RbK2InCl4 (P2/m) / LDA (remark: without LO-TO splitting) / maximum zone-center phonon frequency (no LO-TO splitting) 169 cm^-1